{"formula": "Sr2HfTiO6", "sg": "No. 38", "case": "shear strain of +4.5% between the [001] and [100] directions", "xc": "DFT (PBE)", "strain-induced change in total energy [meV/atom]": 6.640, "τ_shear [GPa]": 3.522}
{"formula": "zinc-blende GaP", "sg": "F-43m", "case": "+2.4% biaxial strain in the (001) plane", "xc": "DFT (PBE)", "strain-induced change in total energy [meV/atom]": 9.158, "mean in-plane normal stress in the tension-positive convention [GPa]": 2.953}
{"formula": "PdAu4Cu3Sn4", "sg": "C2/m", "case": "-2.4% uniaxial strain along [001]", "xc": "DFT-LDA", "remark": "doubtful", "strain-induced change in total energy [meV/atom]": 3.891}
{"formula": "GeSiC2", "sg": "P-6m2", "case": "+1.5% biaxial strain in the (0001) plane", "xc": "PBE+D3(BJ)", "strain-induced change in total energy [meV/atom]": 12.05, "mean in-plane normal stress in the tension-positive convention [GPa]": 8.598}